DFT results

With HSE06, we obtain for a (010) film of BaIr2Sn2 (about 12 Å thick (on the ordered crystal's own axes), with Ge for the outermost Sn) a computed band gap E$_g$ of 0.00 eV.
Calculations on GeSbF$_5$ [P1, No. 1] with HSE06 yield a computed band gap E$_g$ of 5.69 eV.
With HSE06, we obtain for the (1 1 0) MnFe$_3$Co surface [Imm2, No. 44] (4.0 Å thick film) a computed band gap E$_g$ of 0.00 eV.
Calculations on PtCdAg$_3$ [Cm, No. 8] with WC yield a computed band gap E$_g$ of 0.00 eV.
Calculations on Ti$_3$VAl$_2$N$_2$ [P3m1, No. 156] with HSE06 yield a computed band gap E$_g$ of 0.00 eV.
Calculations on Ba$_3$Sr$_2$SnS$_6$ [C2, No. 5] with HSE06 yield a computed band gap E$_g$ of 2.64 eV.
Calculations on a free-standing 2D crystal of ZrSnS$_4$ [Cm, No. 8] (4-layer-thick film) with HSE06+D3 yield a computed band gap E$_g$ of 1.17 eV.
With PBEsol, we obtain for the (0 0 1) Ni$_3$In$_4$ surface [C2/m, No. 12] (9.8 Å thick film) a computed band gap E$_g$ of 0.00 eV.
With HSE06+D3(BJ), we obtain for 1T-VSe2 [P-3m1] a computed band gap E$_g$ of 0.00 eV.
Calculations on the (1 1 0) MgHfZn$_2$ surface [Fm-3m, No. 225] (9.1 Å thick film) with HSE06 yield a computed band gap E$_g$ of 0.00 eV.
Calculations on VGe$_2$O$_6$ [C2/c, No. 15] with PBEsol+DMFT yield a computed band gap E$_g$ of 0.41 eV.
Calculations on the (10-10) Pd$_2$Bi surface [P-62m, No. 189] (6.7 Å thick film) with HSE06 yield a computed band gap E$_g$ of 0.00 eV. Experiment gives bulk Pd2Bi (B8_1, P63/mmc) a band gap of 0 eV (a metal, no gap).
Calculations on MgTi$_2$Ga$_2$ [P4/mbm, No. 127] with r2SCAN yield a computed band gap E$_g$ of 0.00 eV.
With PBEsol, we obtain for V$_3$Mo$_2$Rh [P4/mmm, No. 123] a computed band gap E$_g$ of 0.00 eV.
With r2SCAN, we obtain for Ga3Al2P4Sb [Cm] a computed band gap E$_g$ of 0.22 eV.
Calculations on the (1 0 0) MgMo$_2$Si$_2$ surface [P4/mbm, No. 127] (9.9 Å thick film) with HSEsol yield a computed band gap E$_g$ of 0.00 eV.